Computed values

* Sc2TiN2 (Immm): DFT (PBEsol) formation energy -1.62 eV/atom
* LiCa2AsO (P4/mmm): r²SCAN+D3(BJ) formation energy -2.04 eV/atom
* Hf2CoSn3 (Cmmm): r2SCAN meta-GGA formation energy 0.00 eV/atom
* CaPtLi2 (P4/mmm): BLYP formation energy -0.59 eV/atom